Task: estimate the RPBE//rev-vdW-DF2 result for N2H4 on I/Mo(321) at an I precoverage of 5.4 atoms/nm² (slab area 1.11 × 10⁻¹⁴ cm² per cell) (remark: the same calculation in rev-vdW-DF2 missed its lab check on clean surfaces).
Answer: adsorption energy (negative if bound) -0.28 eV and change in adsorption energy from the clean surface (positive if weaker) 0.86 eV

Q: What does optB88-vdW//rev-vdW-DF2 give for Ru(PF3)5 on O/Ru(0001) at an O precoverage of 5.0 atoms/nm² (slab area 1.59 × 10⁻¹⁴ cm² per cell) (remark: the same calculation in rev-vdW-DF2 missed its lab check on clean surfaces)?
A: The adsorption energy (negative if bound) is -0.93 eV and the change in adsorption energy from the clean surface (positive if weaker) is -0.19 eV.

Q: What does HSE06-D3//r2SCAN+rVV10 give for SiMe3Cl adsorbed on α-cristobalite SiO2(101) with 4.9 NH2 per nm² (coverage 0.61 per nm², intact) (remark: not checked against measurements; the surface is metastable, as it has a lower form)?
A: The adsorption energy (negative if bound) is -0.55 eV.

Task: estimate the r2SCAN+rVV10//rev-vdW-DF2 result for HI on Rh(111) in the presence of preadsorbed acac (1.9 ligands/nm²) (1.57 nm² cell, acac: acetylacetonate) (remark: the same calculation in rev-vdW-DF2 missed its lab check on clean surfaces; the slab's lower magnetic state isn't used).
Answer: adsorption energy (negative if bound) -0.79 eV

Task: estimate the RPBE-D3//r2SCAN+rVV10 result for N2O/hydroxylated m-HfO2(001), bridging OH density 7.6 nm⁻² (adsorbed without dissociation, 0.95/nm²) (remark: not checked against measurements).
Answer: adsorption energy (negative if bound) -0.15 eV

Q: What does HSE06-D3//r2SCAN+rVV10 give for N2O on Ge(100)(2×1) with a single OH and a single H on each dimer, the OH groups aligned on one side of the row (adsorbed without dissociation, 0.78/nm²) (remark: not checked against measurements; at best metastable, as a reacted form is lower in r2SCAN+rVV10)?
A: The adsorption energy (negative if bound) is -0.28 eV.

Q: What does RPBE//rev-vdW-DF2 give for H2 adsorbed at Ir(111) with 2.5 nm⁻² of pre-adsorbed Me-amd (1.61 nm² cell, Me-amd: N,N'-dimethylacetamidinate) (remark: the same calculation in rev-vdW-DF2 missed its lab check on clean surfaces)?
A: The adsorption energy (negative if bound) is 0.05 eV.

Task: estimate the optB88-vdW//rev-vdW-DF2 result for HI adsorbed on Al/Cu-terminated θ-CuAl2(101) (remark: the same calculation in rev-vdW-DF2 missed its lab check; some starts fell apart, so it may be short-lived).
Answer: adsorption energy (negative if bound) -0.34 eV

Q: What does HSE06-D3//r2SCAN+rVV10 give for TiI4 at the mono-H-terminated Si(111) surface, one H per topmost Si (adsorbed without dissociation, 0.87/nm²) (remark: not checked against measurements)?
A: The adsorption energy (negative if bound) is -0.76 eV.